DFT results

At the ωB97X-D3(BJ) level, the reactant complex of the gas-phase oxidative addition Pt(CH3)2(cod) + HBr → PtH(CH3)2(cod)Br (singlet; cod: 1,5-cyclooctadiene) shows a Br–H distance (bond broken in the reaction) of 1.46 angstrom, a Br-H Mayer bond order (bond broken by the reaction) of 0.80, a Pt-Br internuclear distance for the bond formed in going from reactants to products of 3.61 angstrom, a Mayer bond index of the Pt-Br bond that the reaction creates of 0.12, a Pt-H internuclear distance for the bond formed in going from reactants to products of 2.15 angstrom and a Mayer bond index of the Pt-H bond that the reaction creates of 0.12.
At the ωB97X-D3(BJ) level, the reactant complex of the gas-phase oxidative addition Ir(MeCp) + HBr → IrH(MeCp)Br (triplet) shows a Br–H distance (bond broken in the reaction) of 1.43 angstrom, a Br-H Mayer bond order (bond broken by the reaction) of 0.93, an Ir-Br internuclear distance for the bond formed in going from reactants to products of 2.45 angstrom, a Mayer bond index of the Ir-Br bond that the reaction creates of 0.58, an Ir-H internuclear distance for the bond formed in going from reactants to products of 3.17 angstrom and a Mayer bond index of the Ir-H bond that the reaction creates of 0.02.